Simulation summary

DFT (r2SCAN) gives PtSe2 (platinum selenide) (No. 227) a net magnetization of 0.00 μB per atom.
DFT (LDA) predicts that the Sr-Al compound SrAl4 (No. 139) (compare: elements) has a V0 (LDA) of 21.16 A^3/atom and a formation energy in the local density approximation of -0.246 eV atom⁻¹.
DFT (r2SCAN) predicts that Zr2Tc3Co (R-3m) (remark: the magnetic order is undecided) has a highest magnetic moment on any atom of 1.56 μ_B, a saturation magnetisation μ_0M_s of 0.21 T, a spin polarization ratio at the Fermi energy (absolute value) of 18 % and an energy advantage of parallel spin alignment over the best alternative arrangement of 9 meV per magnetic atom.
DFT (r2SCAN) gives KNO (No. 2) a net magnetization of 0.00 μB per atom.